At the DFT (r2SCAN) level, an interstitial Ni atom neighboring C on a lattice site in diamond cubic elemental silicon (charge 0, Cs symmetry, local vibrational mode: the 3rd highest of 3 found about its light atoms) (remark: further local modes may be missing) shows a harmonic wavenumber of 595 cm-1, a harmonic wavenumber (64-site cell, one k-point) of 595 cm-1 and a harmonic wavenumber (¹³C in place of ¹²C at the defect's C) of 577 cm-1.
According to rev-vdW-DF2, the band of the rock of CH3 bonded to N (the 2nd highest in wavenumber of 4 such; one mode per cell) at the reacting site after the step O-H* + SiMe2(NMe2)2 → O-SiMe2(NMe2)* + HNMe2 on α-cristobalite SiO2(101) with 4.9 single silanols per nm² (1.6 nm² cell) (remark: such values missed their lab check in r2SCAN+rVV10; the product may have lower forms) has a harmonic wavenumber of 1150 cm-1.
According to r²SCAN+rVV10, a loss peak (mostly the N-H stretch of weakly hydrogen-bonded NH bonded to two Si) in the infrared difference spectrum (after less before, reacting groups only, field normal to the surface, 20 cm-1 line width) of the step N-H* + MoCl5 → N-MoCl4* + HCl on β-Si3N4(0001) with 6.0 NH2 and 6.0 NH per nm² (1.5 nm² cell) (remark: such values missed their lab check in r2SCAN+rVV10; the product may have lower forms) has a harmonic wavenumber of 3395 cm-1.